Calculated properties

Compound & Space group & Functional & Result \\
\hline
Li2VF5 & C2/c, #15 & r²SCAN+U & largest atomic moment 1.52 μB; magnetisation 0.00 T; lead of parallel spins over the best other order -1 meV per magnetic atom \\
K2LuTe2Cl & P63/mmc, #194 & r²SCAN+rVV10 & volume 33 Å³/atom \\